Calculated properties

the reaction PtO(MeCp)* → Pt(MeCp)* + O* on Pt(111) by harmonic transition-state theory on r2SCAN+rVV10//rev-vdW-DF2 (remark: the same calculation in rev-vdW-DF2 missed its lab check on barriers) => log10 kb (s⁻¹ per site, unit coverages) at 300 °C 7.1
one Sr atom on free-standing monolayer 1H-MoSe2 with one Se vacancy in the upper face by HSE06+rVV10 on r2SCAN+rVV10 geometries (remark: not checked against measurements; assumes that the spin changes freely) => out-of-plane diffusion barrier across the sheet from the top side, from the landing site 6.30 eV, activation energy for passing through the sheet from below, starting from the landing site 4.70 eV